{"compound": "aqueous conversion of [Cu(OH)3(H2O)] (square planar, singlet) to [Cu(OH)3(H2O)2] (square pyramidal, singlet)", "system": "balanced by liquid water", "method": "r²SCAN-D4/SMD//B3LYP-D4 with no outer waters", "remark": "not checked against measurements", "standard ΔG at 25 °C [kJ mol⁻¹]": 2.5}
{"compound": "the aqueous conversion of [VO(OH)2(H2O)2] (trigonal bipyramidal, doublet) to [V(OH)4] (tetrahedral, doublet)", "system": "balanced by liquid water", "method": "PBE0-D3(BJ)/SMD//B3LYP-D4 with no outer waters", "remark": "not checked against measurements", "standard ΔG at 25 °C [kJ mol⁻¹]": 8.8}
{"compound": "the aqueous conversion of [Mg(HO2)(OH)(H2O)3] (trigonal bipyramidal, singlet, ligand bound by 1 O, protonated at O) to [Mg(HO2)(OH)(H2O)2] (trigonal bipyramidal, singlet, ligand bound by 1 O and 1 OH, protonated at coordinated O)", "system": "balanced by liquid water; ligand, in any protonation state: peroxide", "method": "ωB97M-V/SMD//B3LYP-D4 with no outer waters", "remark": "not checked against measurements", "standard ΔG at 25 °C [kJ mol⁻¹]": 1.4}
{"compound": "aqueous conversion of [MoO3(C2H3O2)(OH)]²⁻ (distorted trigonal bipyramidal, singlet, ligand bound by 1 carboxyl O) to [MoO3(C2H3O2)(OH)(H2O)]²⁻ (octahedral, singlet, ligand bound by 1 carboxyl O)", "system": "balanced by liquid water; ligand, in any protonation state: acetate", "method": "r²SCAN-D4/SMD//B3LYP-D4 with no outer waters", "remark": "not checked against measurements", "standard ΔG at 25 °C [kJ mol⁻¹]": 11.6}